{"formula": "GeTi3O8", "sg": "P312", "xc": "PET-OMat-S+D3(BJ) (machine-learned potential)", "frequency of the lowest Γ-point optical mode (negative values denote imaginary frequencies) [1/cm]": 12.15}
{"formula": "HfW3Mo2N6", "sg": "C2/m", "case": "at 6 GPa", "xc": "DFT-LDA", "D(E) averaged from about 0.4 eV below to about 0.4 eV above E_F [states/eV per atom]": 0.352}
{"formula": "ZnAl", "sg": "R-3m", "case": "using the CdAl cell parameters", "xc": "r²SCAN", "D(E) averaged from about 0.2 eV below to about 0.2 eV above E_F [states/eV per atom]": 0.360, "average v_F [10⁵ m/s]": 13.50}
{"formula": "Li2V3NbO8", "sg": "Cc", "xc": "PBE+U", "length of lattice vector a [angstrom]": 6.016, "b [angstrom]": 10.41, "unit cell dimension c [angstrom]": 9.755, "conventional unit-cell parameter β [°]": 90.30}
{"formula": "rhombohedral Cr2S3", "sg": "R-3", "xc": "r²SCAN", "frequency of the lowest Γ-point optical mode (negative values denote imaginary frequencies) [1/cm]": 160.2}
{"formula": "Sc2InN3", "sg": "Immm", "case": "uniaxially strained by -2% along [010]", "xc": "GGA-PBE", "m_e* [m₀]": 0.42}
{"formula": "Ni3Cu5", "sg": "P2/m", "case": "-1.5% biaxial strain parallel to (010)", "xc": "SevenNet-0 (machine-learned potential)", "mean atomic volume [Å3/atom]": 11}
{"formula": "PbSc2TiO6", "sg": "R32", "case": "P = 6 GPa", "xc": "DFT-LDA", "mean atomic volume [Å3/atom]": 12}
{"formula": "YScN2", "sg": "P4/mmm", "case": "+1.8% shear strain between [001] and [110]", "xc": "GGA-PBEsol", "ΔE vs. the undeformed cell [meV atom⁻¹]": 1.818, "shear stress τ [GPa]": 2.538}
{"formula": "SrSiP", "sg": "R3", "xc": "PET-OMAD-S (machine-learned potential)", "heat of formation [eV per atom]": -0.5}
{"formula": "Ta3NbNi8", "sg": "P3m1", "case": "+3% shear strain between [0001] and [1-100]", "xc": "AM05", "D(E) averaged from about 0.4 eV below to about 0.4 eV above E_F [states/eV per atom]": 1.273}
{"formula": "SnS2", "case": "sheet", "xc": "DFT-LDA", "theoretical band gap [eV]": 1.5}
{"formula": "CuAlI4", "case": "2D sheet, in-plane ε_xx = ε_yy = +1%", "xc": "MACE-MPA-0 (machine-learned potential)", "remark": "without LO-TO splitting", "highest phonon wavenumber at q = 0 (without LO–TO splitting) [1/cm]": 278}
{"formula": "cubic perovskite CaHfO3", "sg": "Pm-3m", "xc": "GGA-PBEsol", "m_e* [m₀]": 0.49}
{"formula": "ordered Cd0.5Zn0.5TiO3", "sg": "R3", "case": "-0.5% biaxial strain parallel to (0001)", "xc": "GGA-PBEsol", "strain perpendicular to the (0001) plane [%]": 0.484}
{"formula": "SnSSe", "sg": "C2/m", "xc": "PBE+D3", "mean atomic volume [Å3/atom]": 25}